First-principles data

With HSE06, we obtain for a random substitutional alloy of Bi₂S₀.₃₁₂Se₂.₆₈₈ (space group Pnma) a computed electronic band gap Eg with SOC included of 1.16 eV, a computed smallest direct gap of 1.73 eV and a computed band gap bowing parameter of 0.33 eV. Calculations on a random substitutional alloy of Cd₀.₁Mg₀.₉CN₂ (space group R3̄m) with HSE06 yield a computed electronic band gap Eg with SOC included of 4.75 eV, a smallest vertical energy gap at the Brillouin-zone points calculated of 5.78 eV and a computed band gap bowing parameter of 2.90 eV. Calculations on ScNiSn (space group Pnma) with r²SCAN yield a computed electronic band gap Eg with SOC included of 0.00 eV. With HSE06, we obtain for a random substitutional alloy of Mg₀.₅Zn₀.₅Te (space group P6₃mc) a computed electronic band gap Eg with SOC included of 2.41 eV and a computed band gap bowing parameter of 0.73 eV. Calculations on a random substitutional alloy of CdSe₀.₃₇₅Te₀.₆₂₅ (space group P6₃mc) with HSE06 yield a computed electronic band gap Eg with SOC included of 1.23 eV and a computed band gap bowing parameter of 0.65 eV. Calculations on a random substitutional alloy of Ga₀.₉₂₃B₀.₀₇₇P (space group F4̄3m) with HSE06 yield a computed electronic band gap Eg with SOC included of 2.13 eV, a smallest vertical energy gap at the Brillouin-zone points calculated of 2.94 eV and a computed band gap bowing parameter of 1.04 eV. With HSE06, we obtain for a random substitutional alloy of In₀.₇₅Ga₀.₂₅Se (space group P6̄m2) a computed electronic band gap Eg with SOC included of 1.27 eV and a computed band gap bowing parameter of 0.20 eV. With HSE06, we obtain for a random substitutional alloy of Zn₂MoO₄(Se₀.₅Te₀.₅O₃) (space group P2₁) a computed electronic band gap Eg with SOC included of 4.99 eV and a computed band gap bowing parameter of 0.46 eV.